cubic GaIrMnNb (space group F-43m, #216) was studied in r2SCAN, where its DOS at the Fermi level (SOC included) equals 0.55 per eV per atom.